First-principles data

With harmonic transition-state theory on rev-vdW-DF2, we obtain for the reaction RhF3* → RhF2* + F* on Al/Rh-terminated RhAl(110) precovered with 3.0 Cl per nm² (1.01 nm² cell) (remark: this method missed its lab check on clean surfaces' barriers; the saddle has no imaginary mode on a rigid slab; the saddle is mainly another motion than the bond's breaking; further bonds break past the saddle) a log10 k$_{fwd}$ (s⁻¹) at 200 °C of 9.9, a log10 k$_{fwd}$ (s⁻¹) at 300 °C of 10.6, a log10 k$_{fwd}$ (s⁻¹) at 400 °C of 11.1 and a base-10 logarithm of the per-site reverse rate constant in s⁻¹ at 300 °C and unit coverages of 6.5.

Calculations on vanadium incorporated on the Si sublattice in 4H-carborundum (4H polytype, charge +1, on the Si site with 4 C at 1.89 to 1.90 Å, atom: Si with 4 C at 1.87 to 1.91 Å, 3.1 Å from the defect) with PBEsol ΔSCF on r²SCAN geometries (remark: such values missed their lab check; the frozen core may make Si's shifts 10 to 20% too large) yield a Si 2p BE shift referenced to the same crystallographic site in the pristine host of 0.46 eV and a Si 2p BE shift referenced to the mean over Si sites in the pristine host of 0.44 eV.

Calculations on the reaction Al(N(CH3)2)2(EtCp)* → Al(N(CH3)2)2* + (EtCp)* on Al/Ru-terminated RuAl(110) with harmonic transition-state theory on r²SCAN+rVV10//rev-vdW-DF2 (remark: the same calculation in rev-vdW-DF2 missed its lab check on barriers; an adsorbate's ring lies on the surface, and has nearly left its metal; the slab's lower magnetic state isn't used) yield a log10 k$_{fwd}$ (s⁻¹) at 200 °C of 6.7, a log10 k$_{fwd}$ (s⁻¹) at 300 °C of 8.0 and a log10 k$_{fwd}$ (s⁻¹) at 400 °C of 8.9.

Calculations on the reaction O-Si(OEt)3* + N2H4 → O-Si(OEt)2(NHNH2)* + EtOH (co-reactant's ligand exchange; following O-H* + Si(OEt)4 → O-Si(OEt)3* + EtOH; the grafted Si is bonded to one O of the surface) on OH-terminated α-cristobalite SiO$_2$(101) with 4.9 OH nm⁻² as single silanols (slab area 1.63 nm² per cell) with transition-state theory on HSE06-D3(BJ)//r²SCAN+rVV10 (remark: r2SCAN+rVV10 missed its lab check on barriers; a higher saddle may lie on the way) yield a log10 of the pseudo-first-order rate constant (s⁻¹) for reaction of a free site with the gas at 1 Torr and 100 °C of -6.9, a log10 of the pseudo-first-order rate constant (s⁻¹) for reaction of a free site with the gas at 1 Torr and 200 °C of -5.4, a log10 of the pseudo-first-order rate constant (s⁻¹) for reaction of a free site with the gas at 1 Torr and 300 °C of -4.3, a log10 of the pseudo-first-order rate constant (s⁻¹) for reaction of a free site with the gas at 1 Torr and 400 °C of -3.6, a log10 k for the surface reaction of the adsorbed reactant (k in s⁻¹, 100 °C) of -6.6 and a log10 k for the surface reaction of the adsorbed reactant (k in s⁻¹, 200 °C) of -2.8.

Calculations on interstitial Mo in amorphous Al$_3$O$_3$N (charge state +2, ground-state site in each structural model, averaged over models) with r²SCAN (remark: this method missed its lab check; a learned potential made the glass) yield a d$_{min}$(Mo–X), X = any neighbouring atom of 2.14 angstrom.

With PBEsol on HSE06 geometries, we obtain for Si on Y's site next to a vacancy of O in cubic Y2O3 [Ia-3] (charge 0, spin 1/2, on the Y site with 6 O at a mean 2.28 Å, about C1 symmetry, nucleus: Y with 5 O at 2.21 to 2.32 Å, 3.22 Å from the atom with the most spin) (remark: this charge is never the stable one; the isotropic part lacks core polarization) a ⁸⁹Y isotropic hyperfine coupling constant of 1.01 MHz and an axial component b of the ⁸⁹Y hyperfine tensor (where A∥ = a + 2b) of -1.81 MHz.

Calculations on the aqueous cleavage of the Sn-O bond of Sn(CH3)(OH)2-OSn(OH)2CH3 (a cluster model of a tin-oxo resist) by oxalic acid (extra explicit waters: 3, etchant: 1 M, path: new group binds to the metal first) with r²SCAN-D4/SMD//B3LYP-D4 (remark: this method missed its lab check; includes the metal's uptake of water; the metal may hold too few waters; forms with a further bridge, which can be much lower, were left out) yield a reactant-complex free energy at 25 °C, referenced to the free reactants of -53.9 kJ/mol, an activation free energy from the separated reactants to the first transition state (Sn–O bond formation) at 25 °C of -24.1 kJ/mol, a free energy of intermediate 1 (bond not yet cleaved, new ligand other than water bound to the metal) at 25 °C with respect to the separated reactants of -58.6 kJ/mol, a G$_{rel}$ of intermediate 2 after coordination of a new non-water ligand to the metal and before bond cleavage (25 °C, reference: separated reactants) of -98.9 kJ/mol, a Gibbs free energy of TS3 (Sn-O bond cleavage) relative to the separated reactants at 25 °C of -61.0 kJ/mol and a Gibbs energy ΔG of the post-reactive complex relative to the reactants at infinite separation (25 °C) of -80.5 kJ/mol.

With ωB97M-V/SMD//B3LYP-D4, we obtain for the aqueous cleavage of the B-O bond of B(OH)2-OSi(OH)3 (a cluster model of borosilicate glass) by HF (6 further explicit waters, etchant at 1 mol/L, associative path) (remark: this method missed its lab check; the change with temperature is unreliable) a maximum Gibbs energy rise from the reactants or any minimum to a later transition state at 80 °C of 52.4 kJ/mol and a base-10 logarithm of the per-bond Eyring rate in s⁻¹ at 80 °C and an etchant concentration of 1 mol L⁻¹ of 5.1.

With r²SCAN, we obtain for interstitial oxygen close to the interface of SiO$_2$ with the (11-20) face of 4H-SiC (d = 7.4 Å into 4H-SiC (interface 2), q = +2: 1 C + 2 Si bonded, q = -2: 4 Si bonded) (remark: one site in one model; its depth differs with its charge; the same calculation in HSE06 missed its lab check) an E$_t$ − E$_v$ (0/-2), 4H-SiC of 2.10 eV.

Calculations on a Zn atom (neighbours O at 1.97, 1.98, 2.12 and 2.17 Å; H at 1.72 Å; nearest metal Ga at 2.69 Å; 1.72 Å from the defect) at an O vacancy holding one H (charge -1; as H on metal; the missing O was bonded to 2 Ga and 1 Zn; nearest metals Ga at 1.6 Å, Ga at 1.6 Å, Zn at 2.3 Å, Ga at 2.9 Å and Ga at 3.1 Å) in a-GaZnO (Ga:Zn = 5:1) with LAK on r²SCAN geometries (remark: such values missed their lab check; a learned potential made the glass; metals trap two of the electrons) yield a C_Q(⁶⁷Zn) of 19.6 MHz and a quadrupolar asymmetry parameter η$_Q$ of 0.86.

Calculations on polar orthorhombic (Pca21) Hf$_{0.5}$Zr$_{0.5}$O$_2$ with Ba on 3.12% of the cation sites and compensating vacancies on 1.56% of the O sites ((111) epitaxial film, biaxial strain of -2%, alloy modelled by one Zr$_{16}$Hf$_{15}$BaO$_{63}$ SQS, spatially uniform switching by oxygen transit through the metal planes, via Pbcm) with r²SCAN+rVV10 yield a transition-state volume per cation of 32.60 Å³ and a calculated band gap (at the transition state) of 4.1 eV.

Calculations on the O vacancy in alpha-aluminum(III) oxide (uncharged) with r²SCAN + T-matrix (remark: not checked against measurements; a lower structure may have been missed; this charge state may not be the stable one) yield a lowest resonant phonon-scattering frequency, sharp or broad, from the scattering phase shifts of 5.8 THz.

With r²SCAN with HSE06 band edges, we obtain for Co incorporated on the Zn sublattice in ordered ZnSe$_{0.25}$S$_{0.75}$ [P-43m] (alloy with an ordered atomic arrangement) (remark: such peaks were too low in GaN; this method missed its lab check on levels) an emission maximum assuming radiative hole capture by a center of charge -1 of 2.27 eV.

Calculations on the reactant complex of the gas-phase protolysis Al(CH3CH(CH3)O)(CH3)2 + CH3CH2OH → Al(CH3CH2O)(CH3)2 + CH3CH(CH3)OH (singlet) with ωB97X-D3(BJ) yield a d(Al–O) for the bond broken by the reaction of 1.75 angstrom, a Mayer bond order for the aluminum–oxygen bond that undergoes cleavage in the reaction of 0.94, a d(H–O) for the bond broken by the reaction of 0.97 angstrom, a Mayer bond order for the hydrogen–oxygen bond that undergoes cleavage in the reaction of 0.90, a r(Al–O) for the bond made in the reaction of 1.98 angstrom and a Mayer bond order (MBO) of the Al–O bond created during the reaction of 0.47.

With r²SCAN+rVV10//rev-vdW-DF2, we obtain for the elementary step N$_2$H$_4$* → 2 NH$_2$* on an Ru(10-15) slab with 1.8 EtCp/nm² precoverage (cell cross-section 1.69 nm^2) (remark: not checked against measurements) a reaction energy at infinite separation of the adsorbed species of -2.93 eV.

With RPBE on r²SCAN geometries, we obtain for the recoil ejection of H2O from the surface of HF-dosed clean amorphous InGaZnO$_4$, 7.7 HF/nm² (COM kick to H$_2$O along the outward normal, 1 O-Zn bond to slab, group's O at depth 0.65 Å from topmost atom, A$_{cell}$ = 1.16 nm², T = 0 K) (remark: not checked against measurements; a learned potential made the glass) an unrelaxed removal energy of neutral H$_2$O (all atoms fixed) of 1.00 eV.